We ran r²SCAN+rVV10 on the (010) face of ordered Hg₀.₇₅Zn₀.₂₅Se₀.₅Te₀.₅ [Cm, no. 8] (8.7 Å film) and found that its electron affinity is 4.3 eV. We ran EAM (force field) on the (0001) face of AuMg₃ [P6₃/mmc, no. 194] (17.0 Å film) and found that its surface energy is 0.3 J/m². We ran PBE+D3(BJ) on the (010) face of Zn₂Ba₃As₄ [C2/m, no. 12] (4.5 Å film) and found that its theoretical smallest direct gap is 0.438 eV. When the (100) surface of rutile VO2 [P42/mnm] (6.8 Å film) is calculated with PET-OMat-S (machine-learned potential), the surface energy is 1.0 J/m². When the (0001) face of hexagonal La₂O₃ (6.0 Å film) is calculated with LDA, the ionization potential is 5.9 eV. When the neutral point defect La_Al in AlAuLaMg [F4̄3m, no. 216] (32-atom cell, from the pure elements) is calculated with revPBE, the formation energy is 1.3 eV. When ordered InTe₀.₅Se₀.₅ [R3m, no. 160] is calculated with r²SCAN+D3(BJ), the lowest optical phonon at the zone centre (negative if imaginary) is 37.32 cm⁻¹. We ran PBE+D3(BJ) on ordered Hf₀.₇₅Zr₀.₂₅SeTe [Cm, no. 8] and found that its density of states within about 0.4 eV of the Fermi level is 0.228 states/eV per atom.